{"formula": "cubic BaTiO3", "sg": "Pm-3m", "case": "-3% biaxial strain in the (110) plane", "xc": "rigid-ion Morse (force field)", "ΔE vs. the undeformed cell [meV atom⁻¹]": 26.73, "average in-plane stress (σxx + σyy)/2 (tensile > 0) [GPa]": -11.63}
{"formula": "RuO2", "sg": "P42/mnm", "case": "+2.4% biaxial strain in the (001) plane", "xc": "PET-MAD-S 1.6 (machine-learned potential)", "ΔE vs. the undeformed cell [meV atom⁻¹]": 13.75, "average in-plane stress (σxx + σyy)/2 (tensile > 0) [GPa]": 8.386}
{"formula": "hexagonal ordered Ge₁.₅Si₁.₅N₄", "sg": "P-6", "case": "ε_biax = +2% in the (0001) plane, all other strains zero", "xc": "PET-OMAD-S (machine-learned potential)", "ΔE vs. the undeformed cell [meV atom⁻¹]": 13.66, "average in-plane stress (σxx + σyy)/2 (tensile > 0) [GPa]": 9.281}
{"formula": "Sn3GeO8", "sg": "Pmmm", "case": "+2.25% shear strain between [001] and [010]", "xc": "rigid-ion Morse (force field)", "ΔE vs. the undeformed cell [meV atom⁻¹]": 1.236, "shear component of the stress tensor [GPa]": 1.556}
{"formula": "orthorhombic CsPd₂F₅ (cesium palladium fluoride)", "sg": "Imma", "case": "+1.5% biaxial strain parallel to (001)", "xc": "PET-MAD-S 1.6 (machine-learned potential)", "ΔE vs. the undeformed cell [meV atom⁻¹]": 1.584, "average in-plane stress (σxx + σyy)/2 (tensile > 0) [GPa]": 0.965}
{"formula": "trigonal ordered ZnS₀.₅Se₀.₅", "sg": "P3m1", "case": "+1% biaxial strain parallel to (0001)", "xc": "PBE", "ΔE vs. the undeformed cell [meV atom⁻¹]": 1.434, "average in-plane stress (σxx + σyy)/2 (tensile > 0) [GPa]": 1.284}
{"formula": "cubic caesium lead bromide", "case": "ε_biax = +1.5% in the (001) plane, all other strains zero", "xc": "PBE", "remark": "doubtful", "ΔE vs. the undeformed cell [meV atom⁻¹]": 2.685}
{"formula": "Sn3Ge4Si3", "sg": "Cm", "case": "+0.8% biaxial strain in the (100) plane", "xc": "GFN1-xTB (tight binding)", "ΔE vs. the undeformed cell [meV atom⁻¹]": 1.162, "average in-plane stress (σxx + σyy)/2 (tensile > 0) [GPa]": 0.884}
{"formula": "rhombohedral CaPdF₆ (calcium palladium fluoride)", "sg": "R-3", "case": "ε_biax = -3% in the (0001) plane, all other strains zero", "xc": "MACE-MPA-0 (machine-learned potential)", "ΔE vs. the undeformed cell [meV atom⁻¹]": 3.771, "average in-plane stress (σxx + σyy)/2 (tensile > 0) [GPa]": -1.133}
{"formula": "Pb3S2Se", "sg": "Immm", "case": "+1.5% uniaxial strain along [100]", "xc": "PBEsol", "ΔE vs. the undeformed cell [meV atom⁻¹]": 1.143, "uniaxial tensile stress (negative in compression) [GPa]": 0.920}
{"formula": "hexagonal rubidium graphite", "sg": "P6/mmm", "case": "+2% biaxial strain parallel to (0001)", "xc": "PBE+D3", "remark": "doubtful", "ΔE vs. the undeformed cell [meV atom⁻¹]": 20.45}
{"formula": "elemental ruthenium", "case": "+0.75% biaxial strain parallel to (0001)", "xc": "EAM (force field)", "ΔE vs. the undeformed cell [meV atom⁻¹]": 1.945, "average in-plane stress (σxx + σyy)/2 (tensile > 0) [GPa]": 1.903}
{"formula": "trigonal Al₃As₂Sb", "sg": "P3m1", "case": "+1% biaxial strain parallel to (0001)", "xc": "SevenNet-0+D3(BJ) (machine-learned potential)", "ΔE vs. the undeformed cell [meV atom⁻¹]": 1.744, "average in-plane stress (σxx + σyy)/2 (tensile > 0) [GPa]": 1.113}
{"formula": "cubic trigermanium tetranitride", "sg": "I-43d", "case": "+0.75% biaxial strain parallel to (111)", "xc": "PET-OMAD-S (machine-learned potential)", "ΔE vs. the undeformed cell [meV atom⁻¹]": 1.662, "average in-plane stress (σxx + σyy)/2 (tensile > 0) [GPa]": 3.113}
{"formula": "zinc-blende CdS", "sg": "F-43m", "case": "-0.75% biaxial strain in the (110) plane", "xc": "PET-OMat-S (machine-learned potential)", "ΔE vs. the undeformed cell [meV atom⁻¹]": 0.778, "average in-plane stress (σxx + σyy)/2 (tensile > 0) [GPa]": -0.636}
{"formula": "rhombohedral sodium metaniobate", "sg": "R3m", "case": "+1.5% biaxial strain parallel to (0001)", "xc": "PBE+D3(BJ)-ATM+SOC", "ΔE vs. the undeformed cell [meV atom⁻¹]": 4.566, "average in-plane stress (σxx + σyy)/2 (tensile > 0) [GPa]": 3.808}